We ran HSE06 on a phosphorus vacancy in 3C-gallium monophosphide (charge +2, spin 1/2, about C3v symmetry, nucleus: Ga with 4 P at 2.35 to 2.40 Å, 6.84 Å from the atom with the most spin, mean of 3 alike) (remark: this charge is never the stable one; rough, as it's sensitive to the k-mesh; the isotropic part lacks core polarization) and found that its smallest-magnitude principal value of the ⁶⁹Ga hyperfine tensor is 7.20 MHz, its middle principal value of A(⁶⁹Ga) by magnitude is 7.42 MHz and its largest-magnitude principal value of the ⁶⁹Ga hyperfine tensor is 11.1 MHz.

When wurtzite-structure AlN with 4.17% of its cation sites occupied by Cr (zero external stress, random alloy modelled by one Al46Cr2N48 SQS) is calculated with r2SCAN+rVV10 (remark: not checked against measurements), the lattice parameter a is 3.115 angstrom and the lattice parameter c is 4.964 angstrom.

We ran r2SCAN on nitrogen substituting for oxygen in amorphous indium zinc oxide with In:Zn = 1:1 (at the oxygen position bound to zinc at 1.97, 1.98 and 2.02 Å and to indium at 2.21 Å before defect formation) (remark: a learned potential made the glass; not checked against measurements, and a related check on crystals missed; a single hole may be bound too weakly; one site in one model) and found that its donor ionization energy (0/+1) is 0.60 eV, its acceptor level (-1/0) below Ec is 0.28 eV, its donor level (0/+1) above Ev is 0.23 eV and its acceptor ionization energy (-1/0) is 0.56 eV.

When the insertion SiH3N(CH3)2(g) + SiF2(g) → CH3N(CH3)SiH2SiHF2(g) is calculated with ωB97X-D3(BJ), the 298 K reaction entropy at 1 bar is -167.1 J/(mol K) and the ZPE contribution to the enthalpy of reaction is 8.0 kJ/mol.

When Cl on O's site in amorphous In-Ga-Zn oxide (In:Ga:Zn = 4:1:1) (at an O site originally bonded to Zn at 1.96 Å, In at 2.09 Å, In at 2.14 Å, In at 2.20 Å) is calculated with r2SCAN (remark: a learned potential made the glass; not checked against measurements; one site in one model; includes a lasting rearrangement of the glass), the energy of reaction of ½Cl2 with the oxygen vacancy of charge 0 to give a filled site of charge +1 (Fermi level at the bottom of the conduction band, negative if energetically favourable) is -2.08 eV and the energy of reaction of ½Cl2 with the oxygen vacancy of charge +2 to give a filled site of charge +1 (Fermi level at the bottom of the conduction band, negative if energetically favourable) is -1.30 eV.

We ran RPBE ΔSCF on r2SCAN+rVV10 geometries on a C atom (in C4H10Ga; bonded to 3 H and C; one of 2 alike) of reacted GaEt3 (split into C4H10Ga (on Al and Ni) and C2H5 (on Al and Ni)) on clean (110)-oriented NiAl surface (coverage 1.08 × 10¹⁴ cm⁻²) (remark: its lab check passed, but had no case like this; other products may be lower) and found that its EB(C 1s) (EF = 0, calibrated to one experimental line) is 284.59 eV.

We ran LAK on r2SCAN geometries on an In atom (neighbours O at 2.09, 2.09, 2.13, 2.13 and 2.38 Å; nearest metal Ga at 3.03 Å; 2.26 Å from the defect) at an O vacancy (charge +1; the missing O was bonded to 3 In and 1 Ga; nearest metals In at 1.9 Å, In at 2.3 Å, In at 2.5 Å, Ga at 2.8 Å and In at 3.8 Å) in amorphous indium gallium zinc oxide with an atomic ratio of In:Ga:Zn = 3:2:1 (remark: not checked against measurements; a learned potential made the glass; it may ionize in a larger cell; the isotropic part lacks core polarization; this form is never the stable one in HSE06) and found that its ¹¹⁵In isotropic hyperfine coupling constant is 489 MHz, its principal ¹¹⁵In hyperfine coupling constant of least magnitude is 470 MHz, its second-strongest principal hyperfine coupling to the indium-115 nucleus is 471 MHz and its strongest principal hyperfine coupling to the indium-115 nucleus is 525 MHz.

When an isolated slab with 6 metal-atom layers built from bulk ferroelectric Pca21 Hf0.5Zr0.5O2 in the (001) orientation ([001] polar axis, Hf and Zr on alternating atomic planes, adsorption of 2 H2O per face plus transfer of 1 H⁺ from the positive to the negative face in each 26 Å² cell) is calculated with one-shot HSE06 on r2SCAN+rVV10 orbitals and geometries (remark: not checked against measurements; sensitive to the arrangement of H; the k-mesh can miss a band edge), the surface ionization energy at the positive end of the polarization is 6.76 eV, the ionisation potential at the negatively polarised face is 6.22 eV, the χ (P⁺ surface) is 1.01 eV, the χ (P⁻ surface) is 0.47 eV and the calculated band-gap energy (counting any surface states) is 5.75 eV.

We ran ωB97M-V//ωB97X-D3(BJ) on the product complex of the gas-phase protolysis Ru(EtCp)2 + HCl → Ru(EtCp)Cl + EtCpH (singlet; EtCpH: 1-ethylcyclopentadiene) (remark: not checked against measurements) and found that its enthalpy relative to the separated reactants at 298 K is 37.2 kJ/mol.

We ran HSE06 on near-interface oxygen vacancy in a-Al2O3/a-InGa3Zn2O8 (interface 2, depth 6.5 Å into a-InGa3Zn2O8, CN(Ga) = 1, CN(In) = 2, CN(Zn) = 1) (remark: one site in one model; the glass itself may hold the carrier; a nearby site is lower; a lower state of another sort isn't counted; not converged with the cell's size; a lower structure may be missing; this method missed its lab check; includes rebonding) and found that its ΔQ (+2/0) is 19.8 amu^½ Å.

When the band of the rock of NH2 bonded to two Si (one mode per cell) at the reacting site after the step N-H* + MoF6 → N-MoF5* + HF on (0001)-oriented β-Si3N4 with 6.0 NH2 and 6.0 NH surface species per nm² (1.5 nm² per periodic cell) is calculated with PBEsol (remark: not checked against measurements; the product may have lower forms; less sure, as it couples to atoms that were held; rough, from few k-points), the infrared intensity per cell, sum of the two in-plane polarizations is 150 km/mol.

We ran ωB97M-V/SMD//B3LYP-D4 on the aqueous cleavage of the Si-O bond of Si(OH)3-OCH3 (a cluster model of deposited SiO2) by water (3 further explicit waters, in pure water, associative path) (remark: this method missed its lab check) and found that its Gibbs free energy change from the separated reactants to the product complex at 25 °C is 9.6 kJ/mol.

We ran r2SCAN ΔSCF on r2SCAN+rVV10 geometries on a Cl atom (in CH3AlCl; bonded to Al; accepting an H bond from O) of the adsorbed product of the step O-H* + AlMe2Cl → O-AlMeCl* + CH4 on α-cristobalite SiO2(101) with 4.9 Q³ silanols/nm² (coverage 0.61 × 10¹⁴ cm⁻²) (remark: not checked against measurements; the product may have lower forms) and found that its core-level Cl 2p3/2 binding-energy shift (relative to Cl bonded to Al in gaseous AlMe2Cl) is -0.49 eV, its initial-state part of the Cl 2p3/2 shift (relative to Cl bonded to Al in gaseous AlMe2Cl) is 0.16 eV and its final-state (screening) part of the Cl 2p3/2 shift (relative to Cl bonded to Al in gaseous AlMe2Cl) is -0.65 eV.

We ran ωB97M-V//ωB97X-D3(BJ) on the gas-phase dissociation SbMe → Sb + CH3 (remark: not checked against measurements) and found that its bond dissociation energy at 0 K is 2.12 eV.

We ran r2SCAN on interstitial H at the antiphase boundary on (110) in GaSb in F-43m (charge +1) (remark: not checked against measurements) and found that its defect–fault interaction energy at the energetically preferred fault site, negative if attractive is -0.666 eV.

We ran r2SCAN+rVV10 on single Co atom on unsupported 1H-phase MoSe2 monolayer with one substitutional O at an upper-face Se site (remark: this method missed its lab check) and found that its Eb at the lowest-energy site, relative to the free atom (positive = bound) is 2.04 eV, its relative energy of the permeation transition state (reference: isolated atom) is -0.52 eV, its lowest-energy-site energy with respect to bulk cobalt is 2.85 eV, its relative energy of the pass-through transition state (zero: Co atom in its bulk) is 4.37 eV, its energy relative to an adatom on the pristine sheet at its deepest site is -0.04 eV and its saddle-point energy for permeation through the sheet, relative to an adatom on the pristine sheet is 1.48 eV.

We ran RPBE//rev-vdW-DF2 on atomic Al adsorbed on W(110) (remark: the same calculation in rev-vdW-DF2 missed its lab check) and found that its formation energy relative to Al(s) is -0.45 eV.

When the isolated neutral Ni–Ge diatomic system (for the lowest-energy unrestricted determinant found) is calculated with scalar-relativistic r2SCAN, the expectation value of S² at a separation of 2 Å is 0.31.

We ran PBEsol on r2SCAN+rVV10 geometries on a (001) superlattice of rutile TiO2 and HfO2 (1 and 1 cation planes in turn, stress-free, space group Cmm2, the ideal rutile cell's axes a ≤ b) (remark: this method missed its lab check) and found that its optical dielectric constant along the a axis is 5.62, its electronic dielectric constant ε∞ along b is 5.62 and its c-axis electronic dielectric constant is 5.99.

We ran ωB97M-V//ωB97X-D3(BJ) on gaseous IrO2(OH)2 (name: dihydroxodioxoiridium) (remark: not checked against measurements; the double hybrid and the other functionals disagree; spin-contaminated) and found that its VDE of the anion is 5.20 eV.

We ran CCSD(T)//ωB97X-D3(BJ) on SOF4 → SOF3 + F (gas phase) (remark: not checked against measurements) and found that its bond dissociation energy at 0 K is 3.78 eV.

When the reaction Si-Si + NH3 → Si-NH2 + H-Si of one molecule with one Si-Si bond in hydrogenated amorphous Si network (H12Si108) in which 10% of the atoms are H (reaction at one typical bond 2.37 Å long, with 4 Si around the attacked silicon and 4 Si around the outgoing one, whose remaining bonds lie 90°, 96° and 116° from the reacting bond) is calculated with PBE0-D3(BJ) on r2SCAN+rVV10 geometries (remark: a learned potential made the glass), the calculated Eg(Γ) before the molecule arrives is 2.33 eV, the calculated cell bandgap at the Γ point with the molecule adjacent, prior to reaction is 2.30 eV and the calculated Γ-point band gap of the product supercell is 2.31 eV.

We ran ωB97M-V/SMD//B3LYP-D4 with no outer waters on the aqueous equilibrium [Hg(H2O)6]²⁺ + C2H3N3 ⇌ [Hg(C2H3N3)(H2O)5]²⁺ + H2O (ligand, in any protonation state: 1,2,4-triazole) (remark: this method missed its lab check; the method's mean absolute error on like measurements is 8.1 log units) and found that its log K for binding at 25 °C is 3.1 and its standard reaction free energy ΔG° at 25 °C is -17.9 kJ/mol.

We ran r2SCAN on Cu substituting for Al at the metastable form of the coincidence interface of RuAl(110) with O-terminated α-quartz SiO2(0001) (substituting for Al 2.7 Å from the interface plane, one solute atom per 1.26 nm², matched at 10:6 surface cells, rotated by 0°, SiO2 strained by 1.1% and -1%) (remark: not checked against measurements; an idealized interface, with no sites tried inside the SiO2; the partner has distorted; the clean interface may be only metastable; may not be fully relaxed; the host has moments that may be an artifact; the interface was relaxed in a higher electronic state) and found that its impurity segregation energy with respect to a substitutional lattice site in bulk RuAl (negative if bound) is -0.22 eV.